DFT results

Compound; System; Method; Remark; Result
silicon (100) surface in the 2×1 reconstruction with one chlorine atom at each end of every dimer; "etch step (*Si)2(*SiCl)SiCl + Cl2(g) → (*Si)2SiCl2 + *SiCl2 (Cl2 breaking the Si-Si dimer bond; biaxially strained by -2%), 1.14 nm² cell"; HSE06-D3(BJ)//r2SCAN+rVV10; its k-points omit Γ, so the gap may be too wide; "theoretical electronic gap of the starting thin slab model, counting surface states 1.89 eV; E_HOMO (slab, before reaction, vs. vacuum) -6.31 eV; E_LUMO − E_vac of the slab before reaction -4.42 eV; theoretical E_LUMO − E_HOMO of the reacted thin slab (surface states counted, any gas product removed) 1.89 eV; vacuum-referenced energy of the slab's highest occupied state after reaction and desorption of any volatile product -6.32 eV; E_LUMO of the reacted slab (E_vac = 0, any gas product removed) -4.43 eV"
OH-terminated α-cristobalite SiO2(101) with 4.9 OH nm⁻² as single silanols; "reaction O-Zr(C5H5)(NMe2)2* + NH3 → O-Zr(NH2)(NMe2)2* + CpH (co-reactant's ligand exchange; following O-H* + ZrCp(NMe2)3 → O-Zr(C5H5)(NMe2)2* + HNMe2; the grafted Zr is bonded to one O of the surface), 1.63 nm² cell"; rev-vdW-DF2//r2SCAN+rVV10; "r2SCAN+rVV10 missed its lab check on barriers; a barrierless path may exist; a higher saddle may lie on the way"; "E_act (adsorbed reactants → TS) 1.53 eV; transition-state energy relative to the separated reactants 0.89 eV; activation barrier for the reverse reaction, starting from the adsorbed products 0.37 eV; effective barrier with desorption included (largest climb from any state to a later one along the reaction path) 1.66 eV"